First-principles data

* Ru4Ni3 [C2/m]: r²SCAN cell parameter a 8.575 angstrom, unit-cell edge length b 2.635 angstrom, length of lattice vector c 7.648 angstrom, crystal density 11.21 g cm⁻³, average nearest-neighbor distance ⟨dNN⟩ 2.542 angstrom, conventional unit cell angle β 95.66 °
* YPd2Sb (10-10) surface [P63/mmc], 11.7 Å slab: optB88-vdW work function φ 3.46 eV